According to HSE06, TaAu4 [C2/m] has a density of states within about 0.4 eV of the Fermi energy of 0.487 states/eV per atom and a maximum zone-centre phonon frequency ω_max of the modelled cell of 153.9 cm^-1.